DFT results

- gas-phase dissociative electron attachment e⁻ + Li(MeCp) → Li⁻ + MeCp: CCSD(T)//ωB97X-D3(BJ) (remark: not checked against measurements) thermochemical threshold energy at 0 K 2.94 eV
- amorphous InGaZnO4, Ga atom (bonded to 4 O; 3.87 Å from the defect) at an O vacancy holding one H (charge +1; as H on metal; the missing O was bonded to 1 In, 2 Ga and 1 Zn; nearest metals Ga at 1.8 Å, Zn at 2.1 Å, In at 2.3 Å, Ga at 2.3 Å and Ga at 3.4 Å): r2SCAN (remark: such values missed their lab check; a learned potential made the glass) quadrupole coupling C_Q of ⁷¹Ga 27.6 MHz, field-gradient asymmetry η 0.49
- α-cristobalite SiO2 (101) with silanol number α_OH = 4.9 nm⁻² (single silanols), Ti atom (bonded to 4 I, and to O of the surface) of intact adsorbed TiI4, surface coverage 0.61 nm⁻²: r2SCAN ΔSCF on r2SCAN+rVV10 geometries (remark: its lab check passed, but had no case like this; its calibration, in a metal, may not carry over; less sure for a transition metal in a compound) core-level Ti 2p3/2 binding energy (from the vacuum level of the adsorbate-free surface, calibrated to one measured line) 462.66 eV
- amorphous HfO2 on amorphous Al2O3, Hf atom (bonded to 6 O at 1.99 to 2.61 Å; 3.7 Å from the defect's centre; 0.6 Å into the amorphous HfO2 from the interface) at an O vacancy (charge +1; spin moment 1 μB; 4.1 Å into the amorphous HfO2 from the interface) in a stack: HSE06 ΔSCF (remark: atoms' shifts narrowly missed their lab check; one small model of the interface; the mean of any spin-split line; includes a wider rearrangement of the stack; includes a move of the unpaired electrons, which photoemission may not show; the frozen core made Hf's shifts 21% too large in test molecules) core-level Hf 4f binding-energy shift (relative to the mean line inside the amorphous HfO2 without the defect) -0.68 eV
- P21/c HfO2 with 3.12% of the cations replaced by Mg, charge-balanced by O vacancies at 1.56% site concentration, epitaxially strained to the (111) plane of the polar phase at -2% biaxial strain, in its own lowest-energy orientation, single Hf31MgO63 SQS: HSE06 on r2SCAN+rVV10 geometries (remark: not checked against measurements; the monoclinic phase is strongly distorted) highest filled level relative to the polar Pca21 film's (aligned at the anions) 0.00 eV, lowest empty level relative to the polar Pca21 film's (aligned at the anions) 0.25 eV
- C in Fd-3m, vacancy of C, net spin 3 μB at charge -1 and 2 μB at charge -2: DD-r2SCAN + one-dimensional multiphonon theory with HSE06 coupling (remark: from an extrapolated curve; other routes probably dominate; such values missed their lab check badly, and real capture can be far faster) direct multiphonon capture cross-section at 300 K (electron capture at charge -1) 1.9e-21 cm²
- lutetium-doped wurtzite GaN (8.33% of cation sites), (0001) film, in-plane biaxial strain +1%, a single quasi-random Ga44Lu4N48 configuration: r2SCAN+rVV10 mean Bader charge of Ga 1.65 e, mean Bader charge of Lu 1.97 e, mean Bader charge of N -1.68 e
- fourth intermediate in the aqueous cleavage of the Si-N bond of Si(NH2)2F-NHSiH3 (a cluster model of silicon nitride) by HF with H3O⁺, 3 further explicit waters, etchant at 1 mol/L, its parts already together, associative path; at this point: adduct: ωB97M-V/SMD//B3LYP-D4 Si-N Wiberg bond order (bond to the leaving group) 0.47, intrinsic atomic orbital charge on the central Si 1.86 e, intrinsic atomic orbital charge on the leaving N -0.93 e, Si-O Wiberg bond order (new bond) 0.60
- β-Si3N4(0001) (NH2: 6.0 nm⁻², NH: 6.0 nm⁻²), band of the N-H stretch of NH bonded to two Si (the higher in wavenumber of 2 such; one mode per cell) at the reacting site after the step N-H* + Hf(OMe)4 → N-Hf(OMe)3* + MeOH, A_cell = 1.5 nm²: PBEsol (remark: not checked against measurements; the product may have lower forms; rough, from few k-points) infrared intensity (per cell, summed over both in-plane directions) 35 km/mol
- an isolated pair of neutral He and Lu atoms, lowest electronic state found, spin-unrestricted: scalar-relativistic r2SCAN net number of unpaired spins (0.6 Å apart) 1, net number of unpaired spins (0.7 Å apart) 1, net number of unpaired spins (0.8 Å apart) 1, net number of unpaired spins (0.9 Å apart) 1, net number of unpaired spins (1 Å apart) 1, net number of unpaired spins (1.1 Å apart) 1
- substitutional Cl on the Ru sublattice at the Σ9 (221)/[1-10] STGB in CsCl-type RuAl, A = 0.80 nm² per solute: RPBE (remark: not checked against measurements) Rice-Wang change in the work of separation per solute atom (negative if embrittling) (solute at its most stable site on either fracture surface) -4.32 eV
- Cu in No. 225, Fe substituting for Cu at the unstable stacking fault for 1/6[11-2] slip on (111): r2SCAN magnetic moment of Fe (on the site nearest the fault plane) 2.97 μB, magnetic moment of Fe (far from the fault) 2.96 μB
- Si0.5Ge0.5(100)-(2×1), with one Cl on each dimer atom, etch step (*Si)GeCl3 + HCl(g) → *SiH + GeCl4(g) (HCl breaking the last Ge-Si back bond; once the site has reacted with 2 Cl2), Ge site, starting bonds (Å): Cl 2.17, Cl 2.17, Cl 2.17, Si 2.52, cell 1.22 nm²: r2SCAN+rVV10 (remark: includes the strain of a crowded layer; one random arrangement of the alloy; the saddle covers only a later part of the step) zero-point correction to the activation barrier (from the adsorbed state) -0.06 eV, zero-point correction to the transition-state energy (relative to the separated reactants) -0.03 eV
- CH3CH2OH(ads) → CH2CH2OH(ads) + H(ads) on Ir(111) at a F precoverage of 11.6 nm⁻², lateral cell area: 1.03 nm²: rev-vdW-DF2 C-H distance in the transition state (breaking bond) 1.61 Å, magnitude of the transition state's imaginary frequency (rigid slab) 777 cm-1, net Bader charge on the adsorbate in the transition state 0.41 e, zero-point correction to the forward barrier -0.11 eV
- amorphous In-Zn oxide (In:Zn = 5:1), O vacancy (charge +1; the missing O was bonded to 3 In; nearest metals In at 2.3 Å, In at 2.4 Å, In at 2.8 Å, In at 3.0 Å and In at 3.2 Å): HSE06 (remark: not checked against measurements; a learned potential made the glass; it may ionize in a larger cell) energy relative to the mean of the two neighbouring charge states (positive if this form is never stable) 0.71 eV
- CN adsorbed on the Ru(10-11) surface: rev-vdW-DF2 shortest bond from adsorbate C to surface Ru 2.05 Å, shortest bond from adsorbate N to surface Ru 2.08 Å, C-N bond length within the adsorbate 1.29 Å
- amorphous Al2O3 with 7.2 OH per nm², reaction O-H* + Mo(NMe2)4 → O-Mo(NMe2)3* + HNMe2 (Mo(NMe2)4 = tetrakis(dimethylamido)molybdenum) at a full inhibitor layer of aniline (bound by aniline + OH* → C6H6N* + H2O; 4.5 per nm²), less one molecule per cell,, 1.11 nm² cell, gas at 10 Pa: transition-state theory on rev-vdW-DF2//r2SCAN+rVV10 (remark: not checked against measurements; from a constrained structure, not a true saddle; one patch of a glass that a learned potential made; the slab has a lower form; with estimated vibrations) log10 of the rate constant of the reaction from the adsorbed state in s⁻¹ (250 °C) -40.2
- bare (100) face of TiN, reaction RuO4 → RuO3* + O* at a full inhibitor layer of butylphosphonic acid (bound by BuPO3H2 → PC4H10O3* + ½ H2; 5.6 per nm²), less one molecule per cell,, slab cell with a surface area of 1.78 nm²: rev-vdW-DF2//r2SCAN+rVV10 (remark: not checked against measurements; a surface atom is drawn up, over an unknown barrier; from a constrained structure, not a true saddle; its electronic state is in doubt) transition-state energy (relative to the separated reactants) -2.00 eV, shift of the transition-state energy by the inhibitor (inhibited less uninhibited surface, each at its best site) 3.61 eV
- wurtzite AlN with Zn on 16.7% of the cation sites and Si on 16.7% of the cation sites, (0001) film at +3% biaxial strain, one quasi-random Al32Zn8Si8N48 cell: r2SCAN+rVV10 (remark: this method missed its lab check) electromechanical coupling kt² 9.9 %
- amorphous HfO2 with 6.7 OH per 100 Å² of surface, FC6H4NH2 adsorbed, 1.19 nm² slab cell, gas phase at 10 Pa: transition-state theory on r2SCAN+rVV10 (remark: not checked against measurements; one patch of a glass that a learned potential made) log10 of the equilibrium fractional coverage by the intact molecule, ignoring reactions (250 °C) -1.6
- CuAu-ordered AlGaAs2 in No. 115, Cu_i center, ordered phase of the alloy, optimal growth conditions for incorporation, Cu chemical potential 0 eV relative to its elemental reference: r2SCAN with HSE06 band edges (remark: a lower state may be missing; not checked against measurements) formation energy with Fermi level at valence band top (charge +1) 0.60 eV, formation energy with Fermi level at valence band top (charge 0) 2.34 eV, formation energy with Fermi level at valence band top (charge -1) 4.24 eV, formation energy with Fermi level in mid gap 1.52 eV
- Sr single atom on suspended monolayer h-BN with a single V_B defect: rev-vdW-DF2 on r2SCAN+rVV10 geometries (remark: not checked against measurements; leaving the opening costs more) barrier to pass through the sheet from where it lands 4.49 eV
- gas-phase reaction RhCp(chd) → RhCp + chd, chd: 1,3-cyclohexadiene: ωB97M-V//PBE0-D3(BJ) (remark: not checked against measurements; unsure, as CCSD(T) disagrees) bond dissociation enthalpy at 298 K 305.9 kJ/mol, Gibbs energy of reaction at 298 K and 1 bar 248 kJ/mol, Gibbs energy of reaction at 500 K and 1 bar 207 kJ/mol, Gibbs energy of reaction at 700 K and 1 bar 167 kJ/mol
- single Ge_Si defect 2.5 Å beneath the Si-terminated t-WSi2(112) surface: rev-vdW-DF2 height of Ge above the clean surface's top atoms -2.50 Å, displacement of Ge from the lattice site 0.03 Å, distance from Ge to the nearest Si 2.58 Å, distance from Ge to the nearest W 2.63 Å, Bader charge of Ge -0.15 e, largest displacement of a host atom 0.23 Å